Calculated properties

According to DFT-r2SCAN, RbK3C4O4 in Amm2 (remark: doubtful: the cell and its end members may not have kept one structure) has an energy of mixing from KCO and RbCO in the I4/mmm structure of 6.189 meV/atom.